DFT results

We ran r2SCAN on monoclinic Au₂Ir₂RhRu₃Mg₈ in Pm and found that its mean distance from Rh to its 8 nearest neighbours is 2.703 Å and its mean distance from Ru to its 8 nearest neighbours is 2.708 Å.
We ran r2SCAN on Sc2CoRh3Sn2 in Fmmm and found that its mean distance from Rh to its 8 nearest neighbours is 2.768 Å.
When monoclinic Ga₄RhRu₅Mn₂ in Cm is calculated with r2SCAN (remark: not the ground state), the mean distance from Rh to its 8 nearest neighbours is 2.609 Å and the mean distance from Ru to its 8 nearest neighbours is 2.592 Å.
We ran r2SCAN on monoclinic Al₅Co₂Rh₃ in P2/m and found that its mean distance from Rh to its 8 nearest neighbours is 2.557 Å.